DFT results

formula, space group, system, functional, result
hexagonal Hf-Zr-Ni-Al compound HfZrNi4Al2, P-6m2, -, PBEsol+DMFT, maximum long-time d-shell magnetic moment in the paramagnetic phase 0.045 Bohr magnetons; maximum instantaneous local moment of a d shell 1.011 Bohr magnetons; ratio of the quasiparticle effective mass to the band mass 1.106
Ru2IrSi3, P4/mmm, -, PBEsol+DMFT, maximum long-time d-shell magnetic moment in the paramagnetic phase 0.086 Bohr magnetons; maximum instantaneous local moment of a d shell 1.406 Bohr magnetons; ratio of the quasiparticle effective mass to the band mass 1.045
orthorhombic GeCu2O4, Fddd, "(110) biaxial strain, ε∥ = +2%, ε⊥ = 0", PBEsol+DMFT, maximum long-time d-shell magnetic moment in the paramagnetic phase 0.858 Bohr magnetons; maximum instantaneous local moment of a d shell 0.941 Bohr magnetons
FeSi-type SnRh, -, -, PBEsol+DMFT, maximum long-time d-shell magnetic moment in the paramagnetic phase 0.000 Bohr magnetons; maximum instantaneous local moment of a d shell 1.143 Bohr magnetons; ratio of the quasiparticle effective mass to the band mass 1.098
CaZr2Ru2, I4/mmm, -, PBEsol+DMFT, maximum long-time d-shell magnetic moment in the paramagnetic phase 0.034 Bohr magnetons; maximum instantaneous local moment of a d shell 1.469 Bohr magnetons; ratio of the quasiparticle effective mass to the band mass 1.064
trigonal SnTiS2Te2, P3m1, at the lattice parameters of ZrSnS2Te2, PBEsol+DMFT, maximum long-time d-shell magnetic moment in the paramagnetic phase 0.050 Bohr magnetons; maximum instantaneous local moment of a d shell 1.470 Bohr magnetons; ratio of the quasiparticle effective mass to the band mass 1.029
rhombohedral rubidium chromium telluride (RbCrTe2), R3m, -, PBEsol+DMFT, maximum long-time d-shell magnetic moment in the paramagnetic phase 3.460 Bohr magnetons; maximum instantaneous local moment of a d shell 3.647 Bohr magnetons
L12 Pt3Cr, Pm-3m, -, PBEsol+DMFT, maximum long-time d-shell magnetic moment in the paramagnetic phase 3.538 Bohr magnetons; maximum instantaneous local moment of a d shell 3.777 Bohr magnetons
trigonal MoSiGe, P3_212, -0.75% isotropic strain within the (0001) plane, PBEsol+DMFT, maximum long-time d-shell magnetic moment in the paramagnetic phase 0.074 Bohr magnetons; maximum instantaneous local moment of a d shell 1.694 Bohr magnetons
monoclinic TlMoOCl4, C2, -, PBEsol+DMFT, maximum long-time d-shell magnetic moment in the paramagnetic phase 0.897 Bohr magnetons; maximum instantaneous local moment of a d shell 1.717 Bohr magnetons
trigonal scandium titanium nitride (Sc2TiN3), P-3m1, -, PBEsol+DMFT, maximum long-time d-shell magnetic moment in the paramagnetic phase 0.089 Bohr magnetons; maximum instantaneous local moment of a d shell 1.370 Bohr magnetons; ratio of the quasiparticle effective mass to the band mass 1.118
orthorhombic calcium rhodium boride (CaRh2B2), Fddd, -, PBEsol+DMFT, maximum long-time d-shell magnetic moment in the paramagnetic phase 0.038 Bohr magnetons; maximum instantaneous local moment of a d shell 1.210 Bohr magnetons; ratio of the quasiparticle effective mass to the band mass 1.032
tetragonal barium chromium nickel arsenide (BaCrNiAs2), I-4m2, "(100) biaxial strain, ε∥ = +3.6%, ε⊥ = 0", PBEsol+DMFT, maximum long-time d-shell magnetic moment in the paramagnetic phase 2.624 Bohr magnetons; maximum instantaneous local moment of a d shell 3.193 Bohr magnetons
MnCo2Sn, Fm-3m, +3% biaxial strain in the (001) plane, PBEsol+DMFT, maximum long-time d-shell magnetic moment in the paramagnetic phase 3.588 Bohr magnetons; maximum instantaneous local moment of a d shell 3.732 Bohr magnetons
monoclinic V3S3SeTe2, Cm, at the lattice parameters of Mo3S3SeTe2, PBEsol+DMFT, maximum long-time d-shell magnetic moment in the paramagnetic phase 0.568 Bohr magnetons; maximum instantaneous local moment of a d shell 1.892 Bohr magnetons; ratio of the quasiparticle effective mass to the band mass 1.542
tetragonal magnesium lanthanum rhodium silicide (MgLaRhSi2), I-4m2, -, PBEsol+DMFT, maximum long-time d-shell magnetic moment in the paramagnetic phase 0.034 Bohr magnetons; maximum instantaneous local moment of a d shell 1.140 Bohr magnetons; ratio of the quasiparticle effective mass to the band mass 1.043